1. tetragonal NaRb$_{2}$SbCl$_{6}$ (I4/m): r2SCAN+rVV10, calibrated IS (121Sb) -10.97 mm/s
2. antimony phosphate (P2<sub>1</sub>/m, no. 11): r2SCAN+rVV10, calibrated IS (121Sb) -6.80 mm/s
3. Rh<sub>2</sub>Sb (Pnma, no. 62), element: Sb: r2SCAN, calibrated IS (121Sb) 2.79 mm/s
4. Sb(SO<sub>4</sub>)Cl (P-1, no. 2): r2SCAN+rVV10, calibrated IS (121Sb) -7.52 mm/s
5. SbPSO<sub>7</sub> (P1, no. 1), element: Sb: r2SCAN, calibrated IS (121Sb) -8.36 mm/s